DFT results

bilayer with PtTe2 on top of PbI2 / r2SCAN+rVV10 with HSE06 band edges / ΔEc (top layer relative to the bottom layer): 0.347 eV